First-principles data

r2SCAN predicts that Sr2RuGa3 [P63/mmc] has a D(E) averaged from about 0.4 eV below to about 0.4 eV above EF of 0.551 states/eV per atom.
PBEsol gives a manganese substitutional on tantalum in TaAl₂ [Pnma] (1 out of 8) a substitution energy E_sub of 0.62 eV.
HSE06 gives a neutral aluminum vacancy (site 2 of 2) in Al₄TiGeO₁₀ [Amm2] (periodic cell with 48 atoms) an average nearest-neighbor outward relaxation at the defect site of 0.130 Å and a largest displacement of a host atom of 0.282 Å.
PBEsol predicts that a (100) thin film of YPdAs (~14 Å thick, indexed on the ordered crystal's axes, outermost Y replaced by Tb) has an average distance from each atom to its closest neighbor of 2.655 Å, a thickness between the outermost atoms of 13.16 Å and a substituent–host NN distance in the slab of 2.715 Å.
r²SCAN+rVV10 gives an indium substitutional on zinc (site 1 of 2) in ordered Hg₀.₂₅Zn₀.₇₅S [Pmn2₁] (1 out of 12) a computed widest band gap in the vicinity of the Fermi level of 1.541 eV and a computed gap between the highest occupied and lowest unoccupied levels of 0.000 eV.
SevenNet-l3i5 (machine-learned potential) predicts that the (010) face of ordered LaP₀.₈As₀.₂ [Immm] (12.0-Å-thick slab) has an E_surf of 0.62 J m-2.
MACE-MPA-0+D3(BJ) (machine-learned potential) gives Ba₅Bi₂O₂ [C2/m] an average volume per atom of 34.6 Å³ per atom.
PBEsol gives TiWP₂ [P3̄m1] a D(E) averaged from about 0.4 eV below to about 0.4 eV above EF of 0.441 states/eV per atom.
PBEsol gives the (112̄0) face of KRhTe₂ [R3m] (8.2-Å-thick slab) a computed band gap of 0.16 eV.
rVV10 gives a vanadium substitutional on titanium in HfZr₂TiS₈ [P3m1] (1 out of 4) a total magnetic moment per cell of 1 μ_B and a highest spin magnetic moment among all atomic sites of 0.987 μ_B.
PET-OMAD-S (machine-learned potential) predicts that Sc4GaAlN2 [P-6m2] has an average volume per atom of 15.6 Å³ per atom.
r2SCAN gives the (112̄0) face of LaLuO₃ (lanthanum lutetium oxide) [P6₃/mmc] (3.8-Å-thick slab) an electron affinity of 1.68 eV.